Simulation summary

a-In–Ga–Zn–O with cation ratio In:Ga:Zn = 1:2:1, H on metal at an O vacancy holding one H (charge -1; with two electrons trapped on metals) / HSE06 on r2SCAN geometries (remark: such values missed their lab check, which had only other elements; a learned potential made the glass; some sites may ionize in a larger cell; some sites aren't minima in HSE06; some sites include a lasting rearrangement of the glass; most sites are probably less stable than at charge +1) / ²H NQCC magnitude abs(C_Q), averaged over the 5 sites where it is bonded to 1 Ga and 1 Zn: 0.078 MHz / ²H NQCC magnitude abs(C_Q), averaged over the 6 sites where it is bonded to 1 In and 1 Zn: 0.062 MHz
a-In-Ga-O (cation ratio In:Ga = 1:2), H on metal at an O vacancy holding two H (charge 0) / HSE06 on r2SCAN geometries (remark: such values missed their lab check, which had only other elements; a learned potential made the glass; some sites include a lasting rearrangement of the glass) / avg. absolute ²H QCC (C_Q, 16 sites): 0.077 MHz / smallest absolute ²H quadrupole coupling constant C_Q among 16 sites: 0.029 MHz / largest ²H NMR quadrupolar coupling magnitude C_Q in a set of 16 sites: 0.099 MHz / standard deviation (1σ) of the magnitude of the ²H quadrupolar coupling constant C_Q over 16 sites: 0.015 MHz / mean magnitude of the nuclear quadrupole coupling constant C_Q of ²H over the 9 sites bonded to 1 Ga: 0.078 MHz / mean magnitude of the nuclear quadrupole coupling constant C_Q of ²H over the 4 sites bonded to 2 Ga: 0.087 MHz